First-principles data

According to DFT (r2SCAN), ordered Sn₀.₄₃₇₅Si₀.₅₆₂₅ (R3m) has a density of states N(E) averaged over approximately EF ± 0.4 eV of 0.138 states/eV per atom.

According to TASK, η-AuSn₄ (Ccce) has a density of states N(E) averaged over approximately EF ± 0.4 eV of 0.370 states/eV per atom.

According to vdW-DF2, VAu₅ (P2/m) ((001) plane strained biaxially by +1.5%) has a density of states N(E) averaged over approximately EF ± 0.4 eV of 0.664 states/eV per atom and a maximum local spin moment of 2.318 Bohr magnetons.

At the DFT (r2SCAN) level, Au₃SnBiSb (Cmcm) shows a density of states N(E) averaged over approximately EF ± 0.4 eV of 0.439 states/eV per atom and a highest zone-center phonon frequency of the computed cell of 134.5 cm⁻¹.

According to DFT-LDA, Ta₃WO₆ (R3) has a density of states N(E) averaged over approximately EF ± 0.4 eV of 0.536 states/eV per atom.

According to DFT (PBEsol), Ti₄NbMo₃C₄ (R3m) has a density of states N(E) averaged over approximately EF ± 0.4 eV of 0.804 states/eV per atom.

At the r²SCAN+SOC level, CrHfAs2 (P-3m1) shows a density of states N(E) averaged over approximately EF ± 0.4 eV of 0.419 states/eV per atom, a maximum local spin moment of 3.254 Bohr magnetons and a largest magnitude of the atomic orbital moment μL of 0.018 Bohr magnetons.

At the DFT (r2SCAN) level, Co₅NiAl₂ (I4/mmm) shows a density of states N(E) averaged over approximately EF ± 0.4 eV of 0.636 states/eV per atom, a spin polarization P close to the Fermi level of -56.54 %, a highest zone-center phonon frequency of the computed cell of 376.5 cm⁻¹ and a maximum local spin moment of 1.620 Bohr magnetons.